Compound; Case; Method; Remark; Result
O-precovered Ru(0001) (0.25 ML, hcp sites, 2×2); "surface Ru atom (bonded to O and 9 Ru, and to S of the adsorbate; 1.1 Å below the adsorbate-free surface's top heavy atom) beside intact adsorbed COS, adsorption density 0.99 nm⁻²"; RPBE ΔSCF on r2SCAN+rVV10 geometries; "its lab check passed, but had no case like this; partly dissociated, with a bond stretched by over 18%; at best metastable, as a reacted form is lower"; "Fermi-referenced Ru 3d5/2 XPS binding energy calibrated to a single measured peak 280.15 eV; Ru 3d5/2 binding energy shift relative to the substrate peak 0.16 eV"
clean RuAl(110) surface; "surface Ru atom (bonded to 6 Al and 4 Ru, and to O of the adsorbate; level with the adsorbate-free surface's top heavy atom) beside reacted NO (split into N (on Al and Ru) and O (on Al and Ru)), adsorption density 1.00 nm⁻²"; RPBE ΔSCF on r2SCAN+rVV10 geometries; "its lab check passed, but had no case like this; its calibration, in a metal, may not carry over; other products may be lower"; Fermi-referenced Ru 3d5/2 XPS binding energy calibrated to a single measured peak 278.71 eV